surface reaction SiF₂_ads → SiF_ads + F_ads on single-crystal Ru(0001) by harmonic transition-state theory on rev-vdW-DF2 (remark: this method missed its lab check on barriers) => log10 of the forward rate constant in s⁻¹ (200 °C) 2.5, log10 of the forward rate constant in s⁻¹ (300 °C) 4.3, log10 of the forward rate constant in s⁻¹ (400 °C) 5.5, log10 of the backward rate constant in s⁻¹ (300 °C, per site at unit coverages) 9.2, log10 of the reaction probability per collision from the gas (300 °C) 0.0
the reaction C2H5* + O* → C2H4* + OH* on Mo(321) by harmonic transition-state theory on rev-vdW-DF2 (remark: this method missed its lab check on barriers) => log10 of the forward rate constant in s⁻¹ (200 °C, per site at unit coverages) -0.5, log10 of the forward rate constant in s⁻¹ (300 °C, per site at unit coverages) 1.8, log10 of the forward rate constant in s⁻¹ (400 °C, per site at unit coverages) 3.4, log10 of the backward rate constant in s⁻¹ (300 °C, per site at unit coverages) 5.0